DFT results

With PBEsol, we obtain for TaNb₂P₃ (P2/m) a density of electronic states g(E) within roughly 0.4 eV on either side of the Fermi level of 0.642 states/eV per atom.
With PBE, we obtain for CrGa₄ (C2/m) (-2% biaxial strain in the (001) plane) a density of electronic states g(E) within roughly 0.4 eV on either side of the Fermi level of 0.481 states/eV per atom, a max. atomic spin moment m_s of 2.234 μ_B, a strain-induced change in total energy of 5.336 meV atom⁻¹ and an average in-plane stress (tensile positive) of -2.692 GPa.
Calculations on MgAl₃B₈ (C2/m) with r2SCAN (remark: doubtful) yield a density of electronic states g(E) within roughly 0.4 eV on either side of the Fermi level of 0.096 states/eV per atom.
Calculations on Co₃PdB₂ (Fmm2) (spins alternating (100) planes) with PBEsol yield a density of electronic states g(E) within roughly 0.4 eV on either side of the Fermi level of 1.196 states/eV per atom, a max. atomic spin moment m_s of 0.822 μ_B and a relative energy (reference: run with ferromagnetic initial moments) of 48.69 meV per Co atom.
With PBE, we obtain for CuGaCr4S8 (F-43m) (remark: doubtful) a density of electronic states g(E) within roughly 0.4 eV on either side of the Fermi level of 0.110 states/eV per atom and a spin polarization P close to the Fermi level of 41.56 %.
With PBEsol, we obtain for Be5Fe2Al4 (C2/m) (+2.4% biaxial strain in the (001) plane, other dimensions held) a density of electronic states g(E) within roughly 0.4 eV on either side of the Fermi level of 0.390 states/eV per atom.
Calculations on BaCuF₄ (Cmc2₁) with PBE yield a density of electronic states g(E) within roughly 0.4 eV on either side of the Fermi level of 0.336 states/eV per atom.
Calculations on boron carbide (B₁₃C₂) (-0.75% biaxial strain in the (10-10) plane) with PBEsol yield a density of electronic states g(E) within roughly 0.4 eV on either side of the Fermi level of 0.201 states/eV per atom.
Calculations on ordered HgSe₀.₅Te₀.₅ (Pmmm) with r2SCAN yield a density of electronic states g(E) within roughly 0.4 eV on either side of the Fermi level of 0.435 states/eV per atom.
With vdW-DF-cx, we obtain for RuCo₆ (Cmcm) a density of electronic states g(E) within roughly 0.4 eV on either side of the Fermi level of 1.493 states/eV per atom, a spin polarization P close to the Fermi level of -24.28 % and a max. atomic spin moment m_s of 1.549 μ_B.
Calculations on Ti₃C₂Si MAX phase (-1.6% biaxial strain in the (0001) plane) with PBE yield a density of electronic states g(E) within roughly 0.4 eV on either side of the Fermi level of 0.316 states/eV per atom, a strain-induced change in total energy of 9.024 meV atom⁻¹ and an average in-plane stress (tensile positive) of -6.742 GPa.
With PBE, we obtain for TaMoN2 (P-6) a density of electronic states g(E) within roughly 0.4 eV on either side of the Fermi level of 0.472 states/eV per atom.
Calculations on TiVO4 (Pmn21) with PBE yield a density of electronic states g(E) within roughly 0.4 eV on either side of the Fermi level of 0.334 states/eV per atom, a spin polarization P close to the Fermi level of 94.35 % and a max. atomic spin moment m_s of 0.969 μ_B.
Calculations on FePt₂Ni₉ (P4/mmm) (+2% uniaxial strain along [001], other dimensions held) with PBE yield a density of electronic states g(E) within roughly 0.4 eV on either side of the Fermi level of 1.297 states/eV per atom, a spin polarization P close to the Fermi level of -56.19 %, a max. atomic spin moment m_s of 2.932 μ_B, a strain-induced change in total energy of 3.540 meV atom⁻¹ and a uniaxial stress (tension positive) of 5.141 GPa.
With PBEsol, we obtain for Al₃NSb₂ (P3m1) a density of electronic states g(E) within roughly 0.4 eV on either side of the Fermi level of 0.135 states/eV per atom.
Calculations on Ta3Nb3C4N2 (Pm) (+4.5% uniaxial strain along [001]) with PBE yield a density of electronic states g(E) within roughly 0.4 eV on either side of the Fermi level of 0.477 states/eV per atom, a strain-induced change in total energy of 19.24 meV atom⁻¹ and a uniaxial stress (tension positive) of 11.47 GPa.
With PBEsol, we obtain for Na₃Fe₃NiO₈ (R3̄m) (+0.8% biaxial strain in the (0001) plane) (remark: doubtful) a density of electronic states g(E) within roughly 0.4 eV on either side of the Fermi level of 0.557 states/eV per atom, a spin polarization P close to the Fermi level of -94.16 %, a max. atomic spin moment m_s of 1.191 μ_B, a strain-induced change in total energy of 1.243 meV atom⁻¹ and an average in-plane stress (tensile positive) of 2.471 GPa.
With optB88-vdW, we obtain for MgTi₄O₈ (R3̄m) (+1.6% biaxial strain in the (0001) plane) a density of electronic states g(E) within roughly 0.4 eV on either side of the Fermi level of 0.339 states/eV per atom.
Calculations on TiNb3Co8 (P-4m2) with LAK yield a density of electronic states g(E) within roughly 0.4 eV on either side of the Fermi level of 0.980 states/eV per atom, a spin polarization P close to the Fermi level of -15.52 % and a max. atomic spin moment m_s of 1.754 μ_B.
With RPBE, we obtain for Mn2Rh2SbAs3 (Pm) a density of electronic states g(E) within roughly 0.4 eV on either side of the Fermi level of 0.595 states/eV per atom and a max. atomic spin moment m_s of 1.792 μ_B.
Calculations on TiNbN2 (P2/m) (-0.8% biaxial strain in the (001) plane) with PBEsol yield a density of electronic states g(E) within roughly 0.4 eV on either side of the Fermi level of 0.408 states/eV per atom.
Calculations on α-Ta5Si3 (I4/mcm) (+0.8% biaxial strain in the (001) plane) with PBEsol yield a density of electronic states g(E) within roughly 0.4 eV on either side of the Fermi level of 0.368 states/eV per atom, a strain-induced change in total energy of 2.675 meV atom⁻¹ and an average in-plane stress (tensile positive) of 3.422 GPa.
Calculations on Be₁₂Ni (I4/mmm) with PBE (remark: doubtful: the average over energy may be far from the value at the Fermi level itself, and can even change the other way) yield a density of electronic states g(E) within roughly 0.4 eV on either side of the Fermi level of 0.180 states/eV per atom.
Calculations on ordered W₀.₅Mo₀.₅GeSi (Cm) (-3% biaxial strain in the (010) plane) with PBEsol yield a density of electronic states g(E) within roughly 0.4 eV on either side of the Fermi level of 0.179 states/eV per atom.